{"formula": "[Y(C3H2O4)2(H2O)5]⁻ in aqueous solution", "case": "square antiprismatic, singlet, ligand bound by 3 carboxyl O; ligand, in any protonation state: malonate", "xc": "B3LYP-D4/C-PCM with no outer waters", "shortest Y–O bond distance to the ligand's carboxyl O [Å]": 2.294, "longest Y–O(carboxyl) bond length [Å]": 2.330, "minimum Y–O(H2O) bond distance [Å]": 2.407, "longest Y–O(aqua) distance [Å]": 2.469}